## Co2IrSi3 [#123]
r2SCAN results
remark: without LO-TO splitting
maximum zone-center phonon frequency (no LO-TO splitting): 444 cm⁻¹

## InAl3AsSb3 [#160]
LDA results
remark: without LO-TO splitting
maximum zone-center phonon frequency (no LO-TO splitting): 360 cm⁻¹

## Ga2SSeTe [Cm]
r2SCAN results
remark: without LO-TO splitting
maximum zone-center phonon frequency (no LO-TO splitting): 325 cm⁻¹

## LaCuGa2 [#166], at the lattice parameters of LaAuGa2
HSE12s results
remark: without LO-TO splitting
maximum zone-center phonon frequency (no LO-TO splitting): 166 cm⁻¹

## HfZrSn [P4/nmm]
MACE-MPA-0 (machine-learned potential) results
remark: without LO-TO splitting
maximum zone-center phonon frequency (no LO-TO splitting): 168 cm⁻¹

## VP [I41md]
LDA results
remark: without LO-TO splitting
maximum zone-center phonon frequency (no LO-TO splitting): 418 cm⁻¹

## SrCaS6 [#81]
r2SCAN results
remark: without LO-TO splitting
maximum zone-center phonon frequency (no LO-TO splitting): 466 cm⁻¹

## CuAuIn4 [#123]
HSE06 results
remark: without LO-TO splitting
maximum zone-center phonon frequency (no LO-TO splitting): 160 cm⁻¹

## CuCo3Pt2 [P2/m]
PBEsol results
remark: without LO-TO splitting
maximum zone-center phonon frequency (no LO-TO splitting): 272 cm⁻¹

## CdIn2HfO6 [R3]
r2SCAN results
remark: without LO-TO splitting
maximum zone-center phonon frequency (no LO-TO splitting): 650 cm⁻¹

## MgVO3 [Cmcm], +1.6% biaxial strain in the (100) plane, other dimensions held
HSE06 results
remark: without LO-TO splitting
maximum zone-center phonon frequency (no LO-TO splitting): 994 cm⁻¹

## Y2AuPd [Fm-3m]
vdW-DF3-opt2 results
remark: without LO-TO splitting
maximum zone-center phonon frequency (no LO-TO splitting): 165 cm⁻¹